Computed values

formula, system, method, remark, maximum of the total ionization cross section σ_ion(E) for electron collisions [Å²], peak position of the electron-impact ionization cross section [eV]
gaseous AlMe2(CH2tBu), name: dimethyl(neopentyl)aluminium, binary-encounter-Bethe (BEB) theory on Hartree-Fock orbitals with an ωB97M-V threshold, not checked against measurements, 22.4, 72
gaseous RuH(PF3)3, name: hydridotris(trifluorophosphine)ruthenium, binary-encounter-Bethe (BEB) theory on Hartree-Fock orbitals with an ωB97M-V threshold, not checked against measurements; Hartree-Fock's electronic state may differ from DFT's, 19.5, 108
gaseous PbO2, name: lead dioxide, binary-encounter-Bethe (BEB) theory on Hartree-Fock orbitals with an ωB97M-V threshold, "not checked against measurements; too low, as an outer core shell is left out", 6.37, 82
gaseous Fe(CO)2(NO)2, name: dicarbonyldinitrosyliron, binary-encounter-Bethe (BEB) theory on Hartree-Fock orbitals with an ωB97M-V threshold, not checked against measurements; its ionization threshold is unsure; Hartree-Fock's electronic state may differ from DFT's; spin-contaminated, 12.5, 106
gaseous SiH(SiH3)2, name: hydridobis(silyl)silicon, binary-encounter-Bethe (BEB) theory on Hartree-Fock orbitals with an ωB97M-V threshold, not checked against measurements, 12.9, 57
gaseous Co(CO)2(NO), name: dicarbonyl(nitrosyl)cobalt, binary-encounter-Bethe (BEB) theory on Hartree-Fock orbitals with an ωB97M-V threshold, not checked against measurements; its ionization threshold is unsure; Hartree-Fock's electronic state may differ from DFT's; spin-contaminated, 10.2, 106
gaseous PH2(NHtBu), name: (tert-butylamino)phosphine, binary-encounter-Bethe (BEB) theory on Hartree-Fock orbitals with an ωB97M-V threshold, not checked against measurements, 16.9, 72
gaseous WFCl, name: chlorofluorotungsten, binary-encounter-Bethe (BEB) theory on Hartree-Fock orbitals with an ωB97M-V threshold, not checked against measurements; its ionization threshold is unsure; Hartree-Fock's electronic state may differ from DFT's; a ground state's spin is unsure, 8.47, 76
gaseous HfEtCl3, name: trichloro(ethyl)hafnium, binary-encounter-Bethe (BEB) theory on Hartree-Fock orbitals with an ωB97M-V threshold, not checked against measurements; Hartree-Fock's electronic state may differ from DFT's, 17.9, 72
gaseous BCl2(dmae), name: dichloro(2-dimethylaminoethoxy)borane, binary-encounter-Bethe (BEB) theory on Hartree-Fock orbitals with an ωB97M-V threshold, not checked against measurements, 20.9, 78
gaseous MgH(OH), name: hydrido(hydroxo)magnesium, binary-encounter-Bethe (BEB) theory on Hartree-Fock orbitals with an ωB97M-V threshold, not checked against measurements, 5.01, 66
gaseous HfF2(OH), name: difluoro(hydroxo)hafnium, binary-encounter-Bethe (BEB) theory on Hartree-Fock orbitals with an ωB97M-V threshold, not checked against measurements; Hartree-Fock's electronic state may differ from DFT's, 7.40, 99
gaseous Zn(SiMe3), name: (trimethylsilyl)zinc, binary-encounter-Bethe (BEB) theory on Hartree-Fock orbitals with an ωB97M-V threshold, not checked against measurements, 16.0, 66
gaseous MoCl5(NCO), name: pentachloro(isocyanato)molybdenum, binary-encounter-Bethe (BEB) theory on Hartree-Fock orbitals with an ωB97M-V threshold, not checked against measurements; Hartree-Fock's electronic state may differ from DFT's, 22.2, 78
gaseous Si(CF3)Cl, name: chloro(trifluoromethyl)silicon, binary-encounter-Bethe (BEB) theory on Hartree-Fock orbitals with an ωB97M-V threshold, not checked against measurements, 9.81, 90
gaseous LaCl2(NCO), name: dichloro(isocyanato)lanthanum, binary-encounter-Bethe (BEB) theory on Hartree-Fock orbitals with an ωB97M-V threshold, not checked against measurements; Hartree-Fock's electronic state may differ from DFT's, 14.8, 77
gaseous BCl3(NMe3), name: trichloro(trimethylamine)boron, binary-encounter-Bethe (BEB) theory on Hartree-Fock orbitals with an ωB97M-V threshold, not checked against measurements, 20.9, 74
gaseous RuI(CO)3, name: tricarbonyliodoruthenium, binary-encounter-Bethe (BEB) theory on Hartree-Fock orbitals with an ωB97M-V threshold, not checked against measurements; Hartree-Fock's electronic state may differ from DFT's, 17.5, 76
gaseous HfCpCl3, name: trichloro(cyclopentadienyl)hafnium, binary-encounter-Bethe (BEB) theory on Hartree-Fock orbitals with an ωB97M-V threshold, not checked against measurements; Hartree-Fock's electronic state may differ from DFT's, 22.6, 74
gaseous SnMe3(NHMe), name: trimethyl(methylamido)tin, binary-encounter-Bethe (BEB) theory on Hartree-Fock orbitals with an ωB97M-V threshold, not checked against measurements, 18.2, 70
gaseous CrF3, name: chromium trifluoride, binary-encounter-Bethe (BEB) theory on Hartree-Fock orbitals with an ωB97M-V threshold, not checked against measurements; Hartree-Fock's electronic state may differ from DFT's, 5.58, 128
gaseous Te(SiH3)2, name: bis(silyl)tellurium, binary-encounter-Bethe (BEB) theory on Hartree-Fock orbitals with an ωB97M-V threshold, not checked against measurements, 14.1, 56
gaseous Ta(NtBu)(NMe2)3, name: (tert-butylimido)tris(dimethylamido)tantalum, binary-encounter-Bethe (BEB) theory on Hartree-Fock orbitals with an ωB97M-V threshold, not checked against measurements; Hartree-Fock's electronic state may differ from DFT's, 40.2, 76
gaseous Ni(PF3)2, name: bis(trifluorophosphine)nickel, binary-encounter-Bethe (BEB) theory on Hartree-Fock orbitals with an ωB97M-V threshold, not checked against measurements; its ionization threshold is unsure; Hartree-Fock's electronic state may differ from DFT's, 13.4, 122